Calculated properties

1. β-Li3TaO4 [C2/c]: r²SCAN electron effective mass 1.61 m_0
2. monoclinic HfPtS2Se2 [Cm]: SCAN+rVV10 electron effective mass 0.41 m_0
3. CsY2H7 [Cmmm]: PBEsol electron effective mass 0.62 m_0
4. cubic CaPbY4O8 [F-43m]: PBEsol (remark: doubtful) electron effective mass 0.66 m_0
5. rhombohedral LiAuF2 [R-3m]: r²SCAN electron effective mass 1.12 m_0
6. hexagonal Be3N2, (0001)-plane biaxial strain: +3%: PBEsol electron effective mass 0.35 m_0
7. tetragonal scheelite BiVO4, (001)-plane biaxial strain: +0.8%: HSE06 electron effective mass 1.09 m_0
8. marcasite FeS2 [Pnnm], +2.4% uniaxial strain along [010]: TPSS electron effective mass 1.58 m_0
9. trigonal H2Ca2O3 [P-3m1], uniaxial strain ε = -0.8% along [11-20]: HSE06 electron effective mass 0.50 m_0
10. K2TeAt6 [I4/m]: PBEsol electron effective mass 0.49 m_0
11. palmierite-type Ba3Nb2O8 [R-3m]: PBEsol electron effective mass 0.43 m_0
12. tetragonal Sr3TiPbO7 [I4mm]: HSEsol electron effective mass 0.47 m_0
13. orthorhombic Hf3GeO8 [Cmmm]: HSE06 (remark: doubtful) electron effective mass 0.51 m_0
14. monoclinic P2SSe2 [C2/m], at a pressure of 0.5 GPa: r²SCAN+D3(BJ) electron effective mass 0.32 m_0
15. C9H11NO3 [P1]: LDA electron effective mass 2.74 m_0
16. La2Zr2O7 pyrochlore, (001) biaxial strain, ε_∥ = +2%, ε_⊥ = 0: PBEsol electron effective mass 0.96 m_0
17. triclinic C6H12N2S4 [P-1], at a pressure of 4 GPa: HISS electron effective mass 0.47 m_0
18. tetragonal CsHBr2 [I4/mcm]: WC electron effective mass 0.33 m_0
19. hexagonal LiICl2 [P6_3/mmc]: rSCAN electron effective mass 0.55 m_0
20. RaNiCl6 [R-3m]: HSE06 (remark: doubtful) electron effective mass 0.71 m_0
21. chalcopyrite ZnSiAs2 [I-42d], uniaxial strain ε = +1.2% along [001]: N12 electron effective mass 0.07 m_0
22. tetragonal LiZn2AlO4 [I-42m]: r²SCAN electron effective mass 0.34 m_0
23. C8H9NOTe [P-1], at 1.5 GPa: r²SCAN+D3(BJ) electron effective mass 2.38 m_0
24. orthorhombic Tl2PdF3Br [Amm2]: PBEsol electron effective mass 0.83 m_0